Calculated properties

Q: What does r2SCAN shifted to the HSE06 gap give for cubic CaLa₂O₄ (space group Fd-3m)?
A: The direct absorption onset at α = 10 μm⁻¹ is 5.72 eV, the direct contribution to the absorption coefficient at 589 nm is 0.00 per μm and the η_max of an ideal 0.5 μm thick solar cell (direct transitions only) is 0.0 %.

Q: What does r2SCAN shifted to the HSE06 gap give for cubic zinc chloroborate (Zn₃B₇O₁₃Cl) (space group F-43c)?
A: The direct absorption onset at α = 10 μm⁻¹ is 7.45 eV, the direct contribution to the absorption coefficient at 589 nm is 0.00 per μm and the η_max of an ideal 0.5 μm thick solar cell (direct transitions only) is 0.0 %.

Q: What does r2SCAN shifted to the HSE06 gap give for cubic Cs₂SrHgF₆ (space group Fm-3m)?
A: The direct absorption onset at α = 10 μm⁻¹ is 7.18 eV, the direct contribution to the absorption coefficient at 589 nm is 0.00 per μm and the η_max of an ideal 0.5 μm thick solar cell (direct transitions only) is 0.0 %.

Q: What does r2SCAN+U shifted to the HSE06 gap give for cubic Li₄VF₇ (space group F-43m)?
A: The direct absorption onset at α = 10 μm⁻¹ is 7.73 eV, the direct contribution to the absorption coefficient at 589 nm is 0.00 per μm and the η_max of an ideal 0.5 μm thick solar cell (direct transitions only) is 0.1 %.

Task: estimate the r2SCAN+rVV10 shifted to the HSE06 gap result for cubic Rb₂LuCuCl₆ (space group Fm-3m).
Answer: direct absorption onset at α = 10 μm⁻¹ 5.04 eV, direct contribution to the absorption coefficient at 589 nm 0.00 per μm and η_max of an ideal 0.5 μm thick solar cell (direct transitions only) 0.0 %

Q: What does r2SCAN shifted to the HSE06 gap give for Mg4P6N12Se (space group I-43m)?
A: The direct absorption onset at α = 10 μm⁻¹ is 7.03 eV, the direct contribution to the absorption coefficient at 589 nm is 0.00 per μm and the η_max of an ideal 0.5 μm thick solar cell (direct transitions only) is 0.0 %.

Q: What does r2SCAN shifted to the HSE06 gap give for NaBC4N4 (space group Fd-3m)?
A: The direct absorption onset at α = 10 μm⁻¹ is 8.28 eV, the direct contribution to the absorption coefficient at 589 nm is 0.00 per μm and the η_max of an ideal 0.5 μm thick solar cell (direct transitions only) is 0.0 %.

Task: estimate the r2SCAN+rVV10 shifted to the HSE06 gap result for cubic Cs₂NaAlCl₆ (space group Fm-3m).
Answer: direct absorption onset at α = 10 μm⁻¹ 8.01 eV, direct contribution to the absorption coefficient at 589 nm 0.00 per μm and η_max of an ideal 0.5 μm thick solar cell (direct transitions only) 0.0 %

Q: What does r2SCAN+U+rVV10 shifted to the HSE06 gap give for orthorhombic CrBr₂F₂ (space group Cmmm)?
A: The direct absorption onset at α = 10 μm⁻¹ is 1.07 eV and the η_max of an ideal 0.5 μm thick solar cell (direct transitions only) is 29.9 %.

Q: What does r2SCAN shifted to the HSE06 gap give for monoclinic Rb₃Ca₂RhO₆ (space group C2/m)?
A: The direct absorption onset at α = 10 μm⁻¹ is 1.74 eV and the η_max of an ideal 0.5 μm thick solar cell (direct transitions only) is 17.0 %.

Task: estimate the r2SCAN+U shifted to the HSE06 gap result for orthorhombic Sr₃LaCr₂O₈ (space group Amm2).
Answer: direct absorption onset at α = 10 μm⁻¹ 1.98 eV and η_max of an ideal 0.5 μm thick solar cell (direct transitions only) 19.1 %

Task: estimate the r2SCAN+U shifted to the HSE06 gap result for cubic K₄UTa₃O₁₂ (space group Im-3m).
Answer: direct absorption onset at α = 10 μm⁻¹ 5.09 eV, direct contribution to the absorption coefficient at 589 nm 0.00 per μm and η_max of an ideal 0.5 μm thick solar cell (direct transitions only) 0.2 %